## AcSi (space group Cmcm)
DFT-r2SCAN results
calculated bandgap: 0.00 eV

## ZnInAsSe (space group Pmn2_1)
DFT-HSE06 results
calculated bandgap: 1.00 eV

## Cs2RbAl2AsSe3 (space group Pnma)
r²SCAN+rVV10 results
calculated bandgap: 1.91 eV

## TlSe-type TlInTe2
r²SCAN+rVV10 results
calculated bandgap: 0.71 eV
expt.: band gap 0.86 eV (indirect)

## RbCa7W7ReO32 (space group P2)
r²SCANh results
calculated bandgap: 4.18 eV

## Hf5Pt2Cu3In3Pb2 (space group Cm)
r²SCAN+rVV10 results
calculated bandgap: 0.24 eV

## Ba24Zr3RuO31S (space group P4mm)
DFT-HSE06 results
calculated bandgap: 2.46 eV

## lanthanum actinium phosphide (LaAcP2) (space group R-3m)
DFT-HSE06 results
calculated bandgap: 0.35 eV

## Ni7CoOSe15 (space group P1)
DFT-r2SCAN results
calculated bandgap: 0.00 eV

## Mg13GeTe7Se7 (space group R3), start: r²SCAN
GW (G₀W₀@r²SCAN) results
calculated bandgap: 2.45 eV

## Na4MgWN4 (space group I222)
DFT-HSE06 results
calculated bandgap: 2.93 eV

## gallium sulfide (GaS) (space group P-3c1)
rev-vdW-DF2 results
calculated bandgap: 1.49 eV
expt.: GaS (phase not stated): band gap 2.5 eV (indirect, bulk)